First-principles data

crystal & symmetry & system & theory & remark & result \\
\hline
cubic B1 P1 & No. 216 & P-site Ge at the 30° B-core Shockley partial, Burgers vector 1/6⟨112⟩, line along ⟨110⟩, glide plane (111), core structure: glide set, with its core atoms paired along the line, one defect per 12.8 Å of line & DFT-r2SCAN & - & shortest interatomic distance to Ge at the core in charge state -1 2.02 angstrom; q_Löwdin(Ge) at the dislocation core, defect charge q = -1 0.42 e; core-centre distance of the minimum-energy site, charge -1 2.8 angstrom; excess Voronoi cell volume in the defect-free core at its preferred segregation site (charge state -1) 7.2 % \\
single Ge atom inserted into the a-Si:H network at 10 at.% H & - & charge 0, mean over cells' lowest sites & DFT-r2SCAN & this method missed its lab check; a learned potential made the glass & first-neighbour distance of the Ge atom 2.07 angstrom \\
an extra Ge atom in amorphous Si4O5N2 & - & charge 0, mean over cells' lowest sites & DFT-r2SCAN & this method missed its lab check; a learned potential made the glass & first-neighbour distance of the Ge atom 1.88 angstrom \\
amorphous Ta2O5 with one added Ge atom & - & charge +1, mean over cells' lowest sites & DFT-r2SCAN & this method missed its lab check; a learned potential made the glass; charge or spin leaves the guest in some cells & first-neighbour distance of the Ge atom 1.91 angstrom \\